Computed values

Within hybrid DFT (HSE06), Cl4I2InNa3 (space group P-1, No. 2) is found to have a calculated band gap Eg of 3.08 eV.
Within hybrid DFT (HSE06), CaCu4Pd (space group F-43m, No. 216) is found to have a heat of formation of -0.24 eV atom⁻¹.
Within DFT (r2SCAN), Cd4SSe2Te (space group P2/m) (remark: without LO-TO splitting) is found to have an ω_max(Γ) of 181 cm-1.
Within HISS+SOC, CuMoZn (space group P4mm, No. 99) is found to have a N(E) within ~0.2 eV of EF of 0.374 states/eV per atom.
ordered Zr0.5Hf0.5N (space group Pmmn, No. 59) was studied in hybrid DFT (HSE06), where its N(E) within ~0.2 eV of EF equals 0.255 states/eV per atom.
Within hybrid DFT (HSE06), InFeVBr6 (space group P312) (remark: not the ground state) is found to have a net magnetization of 0.89 μ_B/atom.
Lu2O2Te (space group P-3m1) (+1% biaxial strain in the (10-10) plane) was studied in PET-OMat-S (machine-learned potential) (remark: without LO-TO splitting), where its ω_max(Γ) equals 455 cm-1.
Within DFT (PBEsol), Al2CaMg2 (space group I4/mmm, No. 139) is found to have a heat of formation of -0.10 eV atom⁻¹.